First-principles data

Lu-Sc-Ga compound Lu₂ScGa₉ (P3̄m1, trigonal) by PET-MAD-S 1.6 (machine-learned potential) → atomic volume 18 Å3/atom